formula; space group; theory; remark; Fe2Co–Fe2Ni mixing energy (I4/mmm endmembers as reference) [meV per atom]
Fe8Co3Ni; C2/m, no. 12; DFT (r2SCAN); doubtful: the cell and its end members may not have kept one structure; -1.583